LiCa4GaAs4 (Cm, monoclinic) was studied in r2SCAN, where its computed energy band gap equals 0.54 eV. the Li4GeSiS6(0 1 0) surface (Cm, monoclinic) (film 5.9 angstroms in thickness) was studied in HSEsol, where its computed energy band gap equals 3.47 eV. the CsAg3S2(1 0 0) surface (C2/m, monoclinic) (film 7.3 angstroms in thickness) was studied in PBEsol, where its computed energy band gap equals 0.93 eV. Within HSE03, Sc8AlInN10 (P2/m, monoclinic) is found to have a computed energy band gap of 1.12 eV.